Within DFT (PBEsol), the rock-salt zirconium(III) nitride(0 0 1) surface (4.6 Å film) is found to have an average nearest-neighbour interatomic distance of 2.199 Å, a film thickness t from the outermost nuclear positions of 2.285 Å and a shortest nearest-neighbor distance of 2.199 Å.
Within DFT (PBEsol), europous fluoride (Fm-3m) (remark: doubtful) is found to have a near-Fermi-level density of states (DOS, window half-width ≈ 0.4 eV) of 0.353 states/eV per atom and an electron spin polarization in an energy window around EF of 92.33 %.
A Te_Se center (next to 2 Nb and 1 W) in NbWS3Se (P1) (1 in 4) was studied in r²SCAN+D3(BJ)-ATM (remark: doubtful: it includes the strain energy of another functional's geometry), where its ΔE_sub equals 0.9 eV.
Within r²SCAN+SOC, rock-salt HfN (Fm-3m) is found to have a calculated E_gap of 0.0 eV. As measured, it has a band gap of 0 eV (a metal, no gap).
YNbO4 (Imm2) was studied in HSE06@PBE, where its calculated minimum vertical band gap equals 5.972 eV. Measurements on YNbO4 (C2/c) find an optical gap of 4.3 eV (luminescence excitation spectrum).
Within RPBE+D3, the CuAl4(0 0 1) surface (Immm) (21.1 Å film) is found to have a near-Fermi-level density of states (DOS, window half-width ≈ 0.2 eV) of 0.386 states/eV per atom.
the HfZr2CN2(0 1 0) surface (Imm2) (4.6 Å film) was studied in DFT (PBE), where its work function φ equals 2.4 eV.
the MnFePtNi(1 1 0) surface (P4mm) (11.4 Å film) was studied in rev-vdW-DF2, where its near-Fermi-level density of states (DOS, window half-width ≈ 0.2 eV) equals 0.841 states/eV per atom, its electron spin polarization in an energy window around EF equals -42.77 % and its largest single-site spin moment (m_max) equals 3.905 μB.